- Cs3Ga4Al5 in I-4m2: DFT-r2SCAN m_e* (DOS) 0.40 m0, N_c at room temperature 6.4e+18 per cm³, energy separation to the next conduction band 1.22 eV, m_h 0.34 m0, effective hole mass for density of states calculations 1.3 m0, N_v at room temperature 3.9e+19 per cm³
- NiGeSbO6 in P-31c: r2SCAN+U m_e* (DOS) 6.5 m0, N_c at room temperature 4.1e+20 per cm³, splitting between the lowest CB and the next like-spin CB 0.00 eV, m_h 1.8 m0, effective hole mass for density of states calculations 3.6 m0, N_v at room temperature 1.7e+20 per cm³
- Na2InCrS4 in P2/m: DFT-r2SCAN m_e* (DOS) 2.0 m0, N_c at room temperature 7e+19 per cm³, splitting between the lowest CB and the next like-spin CB 0.31 eV, m_h 1.2 m0, effective hole mass for density of states calculations 3.0 m0, N_v at room temperature 1.3e+20 per cm³
- NaCaBe2(BO3)2F in Cc: DFT-r2SCAN m_e* (DOS) 0.59 m0, N_c at room temperature 1.1e+19 per cm³, energy separation to the next conduction band 0.77 eV, m_h 3.9 m0, effective hole mass for density of states calculations 6.2 m0, N_v at room temperature 3.8e+20 per cm³